Crystal	System	Functional	Remark	Bader effective charge of the As being attacked [e]	Bader charge on the leaving Se atom [e]	net Bader charge on the reacting molecule's F [e]	Bader effective charge of the H atom that undergoes transfer [e]
vitreous As₂Se₃	reaction As-Se + HF → As-F + H-Se of one molecule with one As-Se bond, post-reaction structure for a 2.4 Å scissile bond chosen as representative, where the attacked arsenic had 3 Se ligands and the leaving selenium bound 2 As at 100° to the bond	r2SCAN+rVV10	a learned potential made the glass	0.98	-0.03	-0.71	-0.06